Simulation summary

- the first transition state in the aqueous cleavage of the Hf-O bond of Hf(OH)3-OHf(OH)3 (a cluster model of HfO2) by NH2OH (by its O), 3 further explicit waters, etchant at 1 mol/L, a path on which the metal first binds the new group; at this point: Hf-O forms and H transfer: ωB97M-V/SMD//B3LYP-D4 Hf-O Wiberg bond order (bond to the leaving group) 0.84, intrinsic atomic orbital charge on the central Hf 1.75 e, intrinsic atomic orbital charge on the leaving O -0.87 e, Hf-O Wiberg bond order (forming bond) 0.06
- the gas-phase dissociative electron attachment e⁻ + CF3COOH → CF2C(O)OH⁻ + F, parent molecule: trifluoroacetic acid: CCSD(T)//ωB97X-D3(BJ) (remark: not checked against measurements) thermochemical threshold energy at 0 K 3.32 eV